Simulation summary

compound  space group  case  method  remark  defect formation energy [eV]
Sr2Rh4CuSb3  P-4m2, no. 115  neutral Sr vacancy (V_Sr), 30 atoms per supercell, pure elements as reference  vdW-DF3-opt1  doubtful: it includes the strain energy of another functional's geometry  3.70
ZrNbCN  Pmm2, no. 25  neutral Nb vacancy (V_Nb) (next to 4 C and 2 N), 32 atoms per supercell, pure elements as reference  optB88-vdW  doubtful: it includes the strain energy of another functional's geometry  4.06
Ba2Ir3AgSn4  P-4m2, no. 115  neutral Ba vacancy (V_Ba), 30 atoms per supercell, pure elements as reference  r2SCAN  -  3.68
CdHgZn6Te8  Cm, no. 8  neutral Cd self-interstitial (Cd_i), 32 atoms per supercell, pure elements as reference  PET-OMat-S (machine-learned potential)  -  0.75
Cd3Hg2Te5  Cm  neutral Te-on-Hg antisite (site 2 of 2), 30-atom cell, from the pure elements  r2SCAN+D4  doubtful: it includes the strain energy of another functional's geometry  1.62
MnCr2Se4  Fd-3m, no. 227  neutral Cr-on-Mn antisite (Cr_Mn), 28 atoms per supercell, pure elements as reference  PBEsol  -  0.37
HfZrTiPd4As4  P1, no. 1  neutral Zr self-interstitial (Zr_i), 33 atoms per supercell, pure elements as reference  optB86b-vdW  doubtful: it includes the strain energy of another functional's geometry  -1.70
cubic CsCdCl3  -  neutral H in an interstitial position (H_i), 35 atoms per supercell, pure elements as reference  PBEsol  -  1.34
TaWSe3Te  Imm2, no. 44  neutral Cu in an interstitial position (Cu_i), 24 atoms per supercell, pure elements as reference  HSE06  doubtful: it includes the strain energy of another functional's geometry  -0.20
Sr2Ga3Al  P-6m2, no. 187  neutral Al vacancy (V_Al), 24 atoms per supercell, pure elements as reference  MACE-MPA-0 (machine-learned potential)  -  1.22
Ti2PBi  P63/mmc, no. 194  neutral H in an interstitial position (H_i), 32 atoms per supercell, pure elements as reference  HSE06  doubtful: it includes the strain energy of another functional's geometry  0.82
V3SnO8  P2, no. 3  neutral vanadium vacancy (Vac_V) (site 2 of 3), 24 atoms per supercell, pure elements as reference  PBEsol  -  5.00
Sr2CrNbO6  C2/m  neutral Sr vacancy, 30-atom cell, from the pure elements  PBEsol  not the ground state  5.63
InGa6AlN8  F-43m, no. 216  neutral Al-on-Ga antisite (Al_Ga), 32 atoms per supercell, pure elements as reference  BEEF-vdW  -  -1.86
Ba3In5  P63/mmc  neutral In vacancy (10-fold site), 32-atom cell, Ba-rich  PBEsol  -  0.74
CaMn2NAs  Cmcm, no. 63  neutral As vacancy (V_As), 30 atoms per supercell, pure elements as reference  BEEF-vdW  doubtful: it includes the strain energy of another functional's geometry  3.13
WMo2Se6  -  neutral Se-on-Mo antisite (site 1 of 2) in a sheet, 27-atom cell, from the pure elements  AM05  doubtful: it includes the strain energy of another functional's geometry  5.48
WVS2Se2  P1  neutral V vacancy (next to 1 S and 5 Se), 24-atom cell, from the pure elements  r2SCAN+D3(BJ)  -  4.47
Sc4H11F  Cm, no. 8  neutral Sc vacancy (V_Sc) (next to 11 H), 32 atoms per supercell, pure elements as reference  r2SCAN  -  5.20
YScInAl  F-43m, no. 216  neutral Sc vacancy (V_Sc), 32 atoms per supercell, pure elements as reference  PET-OMAD-S (machine-learned potential)  -  1.71
AgS2  P2/c, no. 13  neutral S vacancy (V_S) (site 2 of 2), 24-atom simulation cell, S-rich chemical potentials  MACE-MPA-0+D3(BJ) (machine-learned potential)  -  1.10
In3Al3P5Sb  Cm, no. 8  neutral Al vacancy (V_Al) (next to 4 P), 36 atoms per supercell, pure elements as reference  PBEsol  doubtful  4.35
Cs2Pb2STe2  C2/m, no. 12  neutral Cs vacancy (V_Cs), 28 atoms per supercell, pure elements as reference  r2SCAN  -  2.55
MoCuAl4  I4/mmm, no. 139  neutral Cu vacancy (V_Cu), 24 atoms per supercell, pure elements as reference  r2SCAN+D3(BJ)  -  1.31
Co3Sn2  R-3m, no. 166  neutral Sn vacancy (V_Sn) (6-fold site), 30-atom simulation cell, Co-rich chemical potentials  SOGGA  doubtful: it includes the strain energy of another functional's geometry  2.93
Mg3InAlN4  Cc  neutral N vacancy (next to 2 Al and 3 Mg), 36-atom cell, from the pure elements  BEEF-vdW  doubtful: it includes the strain energy of another functional's geometry  4.29
FrNiBr3  P63/mmc, no. 194  neutral Fr self-interstitial (Fr_i), 30 atoms per supercell, pure elements as reference  PBEsol  -  0.50
W3VS4Se4  P3m1, no. 156  neutral S vacancy (Vac_S) (site 1 of 4), 36 atoms per supercell, pure elements as reference  r2SCAN  doubtful: it includes the strain energy of another functional's geometry  3.42
MnFe5Pd3Ni3  Cm, no. 8  neutral Ni vacancy (V_Ni) (site 3 of 3), 36 atoms per supercell, pure elements as reference  vdW-DF2  doubtful: it includes the strain energy of another functional's geometry  1.01
VMo2  I4/mmm  neutral Mo vacancy, 27-atom cell, Mo-rich  PBEsol  -  4.10
Ga4PAs2Sb  P-42m, no. 111  neutral O in an interstitial position (O_i), 32 atoms per supercell, pure elements as reference  r2SCAN  -  -1.71
V5Cr  Cmmm  neutral V vacancy (site 1 of 3), 24-atom cell, Cr-rich  mBEEF  doubtful: it includes the strain energy of another functional's geometry  3.65